DFT (r2SCAN) predicts that WCo4Ni15 in P4/mmm has a theoretical band gap with SOC of 0.00 eV.